formula	case	functional	remark	result
interstitial O near the interface of amorphous Al2O3 on amorphous In3GaZn2O8	2.5 Å into the amorphous In3GaZn2O8 from interface 2, bonded to 1 Ga + 2 In + 1 Zn at charge +1, bonded to 3 In + 1 Zn at charge -2	HISS	one site in one model; a metastable level in HSE06; not converged with the cell's size; the same calculation in HSE06 missed its lab check	ε(-1/-2) − E_VBM, a-In3GaZn2O8 1.62 eV
interstitial O near the a-HfO2/a-In3GaZn2O8 interface	located 0.3 Å from interface 2 within a-In3GaZn2O8, at q = 0 bonded to 1 Hf + 1 In + 1 O, at q = -2 bonded to 2 Hf + 1 In	HISS	one site in one model; one charge is only metastable; the glass itself may hold the carrier; not converged with the cell's size; its depth differs with its charge; the same calculation in HSE06 missed its lab check	ε(0/-1) − E_VBM, a-In3GaZn2O8 3.40 eV